Simulation summary

Q: What does optB88-vdW//rev-vdW-DF2 give for the reaction Mo((CH3)3CN)* → Mo* + (CH3)3CN* on Mo(110) precovered with 10.7 O per nm² (1.12 nm² cell) (remark: the same calculation in rev-vdW-DF2 missed its lab check on clean surfaces' barriers; the layer has a lower arrangement that the search missed; the layer rearranges into a higher form than its reference, and a lower one may exist; no saddle, and the path may rise further)?
A: The energy of the proposed path's top above the separately adsorbed products is 0.79 eV.

Task: estimate the r2SCAN+rVV10//rev-vdW-DF2 result for the decomposition of Si$_2$H$_6$* into SiH$_3$SiH$_2$* and H* over Si-terminated C54 TiSi$_2$(111) with CH$_3$CH(CH$_3$)O preadsorbed at 4.4 × 10¹⁴ cm⁻² (simulation cell of 1.36 nm² in the surface plane) (remark: the same calculation in rev-vdW-DF2 missed its lab check on clean surfaces' barriers; the surface itself rearranges; the layer rearranges into a higher form than its reference, and a lower one may exist; an adsorbed state may be short-lived; the layer has a lower arrangement that the search missed; counts from the reactant's rearranged layer; the top may be too high, as its layer is in a higher form than the reactant's; the search may have missed a lower arrangement of the layer; the barrier may be far too high, as the top wasn't joined to the reactant; no saddle, as the path falls straight to the products; further bonds break past the saddle).
Answer: energy of the proposed path's top above the separately adsorbed products 0.39 eV